Calculated properties

reaction chd* → cyclo[CH2CHCHCHCHCH]* + H* on Ru(0001) precovered with 1.9 chd per nm², 1.59 nm² cell, chd: 1,3-cyclohexadiene | r2SCAN+rVV10//rev-vdW-DF2 (remark: the same calculation in rev-vdW-DF2 missed its lab check on clean surfaces' barriers) | barrier height from the adsorbed reactant to the transition state: 0.15 eV
the reaction Mo(cyclo[CCHCHCHCH])(CO)2(NO)* → Mo(CO)2(NO)* + cyclo[CCHCHCHCH]* on Mo(321) | rev-vdW-DF2 (remark: this method missed its lab check; an adsorbate's ring lies on the surface, and has nearly left its metal) | barrier height from the adsorbed reactant to the transition state: 1.28 eV